First-principles data

Crystal  Symmetry  Case  Functional  Result
YScLi2S4  C2/m  using the Li2ScBiS4 cell parameters  PBE  harmonic mean of the directional hole effective masses 0.920 m_e
TaHfSi3Ge  Cm  -  revTPSS  N(E) within ~0.4 eV of E_F 0.401 states/eV per atom